Computed values

Compound & System & Functional & Remark & Result \\
\hline
oxygen-doped SiGe (F-43m) with a dopant concentration of 7.3×10²⁰ atoms/cm³ (3.12% of the germanium replaced) & ordered alloy, periodic array of neutral dopants, at the undoped r2SCAN lattice, site symmetry mm2, no spin-orbit coupling & TASK on r²SCAN geometries & not checked against measurements & shift on doping of the lowest level into which the valence band edge splits -0.258 eV; spectral weight of the lowest level into which the valence band edge splits 19 %; shift on doping of the second-lowest level into which the valence band edge splits -0.186 eV; spectral weight of the second-lowest level into which the valence band edge splits 29 %; shift on doping of the third-lowest level into which the valence band edge splits 0.033 eV; spectral weight of the third-lowest level into which the valence band edge splits 30 % \\
manganese-doped SiGe (F-43m) with a dopant concentration of 7.3×10²⁰ atoms/cm³ (3.12% of the silicon replaced) & long-range-ordered alloy, regularly spaced neutral dopants, constrained to the pristine r2SCAN cell, no SO coupling & HSE06 on r²SCAN geometries & not checked against measurements; the valence band edge is ill-defined & shift on doping of the lowest level into which the valence band edge splits (majority spin) -0.408 eV; spectral weight of the lowest level into which the valence band edge splits (majority spin) 47 %; shift on doping of the second-lowest level into which the valence band edge splits (majority spin) 0.701 eV; spectral weight of the second-lowest level into which the valence band edge splits (majority spin) 50 % \\
AlN:Pb (P63mc, [Pb] = 1.3×10²¹ cm⁻³, 2.78% of Al sites) & periodic neutral impurities, r2SCAN lattice of the undoped host, spin-orbit coupling neglected & r2SCAN & not checked against measurements & shift on doping of the lowest level into which the valence band edge splits (minority spin) -0.513 eV; spectral weight of the lowest level into which the valence band edge splits (minority spin) 10 %; shift on doping of the second-lowest level into which the valence band edge splits (minority spin) 0.026 eV; spectral weight of the second-lowest level into which the valence band edge splits (minority spin) 85 % \\
AlN:Se (P63mc, [Se] = 1.3×10²¹ cm⁻³, 2.78% of N sites) & periodic neutral doping, host r2SCAN lattice, single mirror plane at the site, without spin-orbit coupling & TASK on r²SCAN geometries & not checked against measurements & shift on doping of the lowest level into which the valence band edge splits (majority spin) -0.568 eV; spectral weight of the lowest level into which the valence band edge splits (majority spin) 8 %; shift on doping of the second-lowest level into which the valence band edge splits (majority spin) 0.028 eV; spectral weight of the second-lowest level into which the valence band edge splits (majority spin) 89 % \\
AlN:Tl (P63mc, [Tl] = 1.3×10²¹ cm⁻³, 2.78% of Al sites) & periodic neutral impurities, r2SCAN lattice of the undoped host, spin-orbit coupling neglected & TASK on r²SCAN geometries & not checked against measurements & shift on doping of the lowest level into which the valence band edge splits -0.505 eV; spectral weight of the lowest level into which the valence band edge splits 13 %; shift on doping of the second-lowest level into which the valence band edge splits 0.047 eV; spectral weight of the second-lowest level into which the valence band edge splits 83 % \\
InGaZnO4 (R3m) with Mn on 11.1% of the Ga sites (1.4×10²¹ cm⁻³) & crystal with Ga and Zn in separate layers, periodic array of neutral dopants, at the undoped r2SCAN lattice, no spin-orbit coupling & LAK on r²SCAN geometries & not checked against measurements; the valence band edge is ill-defined & shift on doping of the lowest level into which the valence band edge splits (majority spin) -0.042 eV; spectral weight of the lowest level into which the valence band edge splits (majority spin) 49 %; shift on doping of the second-lowest level into which the valence band edge splits (majority spin) 0.147 eV; spectral weight of the second-lowest level into which the valence band edge splits (majority spin) 42 % \\